Simulation summary

wurtzite GaN with 6.25% Mg and 2.08% Mo on the cation sublattice, fully relaxed, single Ga44Mg3MoN48 SQS / PBEsol (remark: the same calculation in r2SCAN+rVV10 missed its lab check) / optical dielectric constant normal to the c-axis: 6.09 / out-of-plane optical dielectric constant (parallel to c): 6.36
wurtzite AlN with Zn on 16.7% of the cation sites and Zr on 16.7% of the cation sites, (0001) film at +1% biaxial strain, one quasi-random Al32Zn8Zr8N48 cell / r2SCAN (remark: the same calculation in r2SCAN+rVV10 missed its lab check) / optical dielectric constant normal to the c-axis: 5.22 / out-of-plane optical dielectric constant (parallel to c): 5.41
wurtzite GaN with B on 8.33% of the cation sites, stress-free, one quasi-random Ga44B4N48 cell / HSE06 (remark: the same calculation in r2SCAN+rVV10 missed its lab check) / optical dielectric constant normal to the c-axis: 5.09 / out-of-plane optical dielectric constant (parallel to c): 5.24
wurtzite GaN with Ca on 16.7% of the cation sites and Sn on 16.7% of the cation sites, stress-free, one quasi-random Ga32Ca8Sn8N48 cell / LDA (remark: the same calculation in r2SCAN+rVV10 missed its lab check; the gap is narrow, which makes responses unsure) / optical dielectric constant normal to the c-axis: 6.52 / out-of-plane optical dielectric constant (parallel to c): 6.71
w-AlN:B with B at 4.17% of cation sites, (0001) growth plane, +2% biaxial strain, disorder represented by a single quasi-random Al46B2N48 supercell / r2SCAN+rVV10 (remark: this method missed its lab check) / optical dielectric constant normal to the c-axis: 4.29 / out-of-plane optical dielectric constant (parallel to c): 4.43
w-GaN:Sc with Sc at 33.3% of cation sites, (0001) growth plane, -1% biaxial strain, disorder represented by a single quasi-random Ga32Sc16N48 supercell / PBEsol (remark: the same calculation in r2SCAN+rVV10 missed its lab check) / optical dielectric constant normal to the c-axis: 6.19 / out-of-plane optical dielectric constant (parallel to c): 6.42
wurtzite Al0.75Sc0.25N alloyed with Mg at 2.08% of the metal sites and O at 2.08% of the non-metal sites, fully relaxed, single Al35Sc12MgN47O SQS / HSE06 (remark: the same calculation in r2SCAN+rVV10 missed its lab check) / optical dielectric constant normal to the c-axis: 4.58 / out-of-plane optical dielectric constant (parallel to c): 4.75
w-Al0.67Sc0.33N:Lu with Lu at 12.5% of cation sites, fully relaxed, single Al26Sc16Lu6N48 SQS / r2SCAN (remark: the same calculation in r2SCAN+rVV10 missed its lab check) / optical dielectric constant normal to the c-axis: 5.23 / out-of-plane optical dielectric constant (parallel to c): 5.49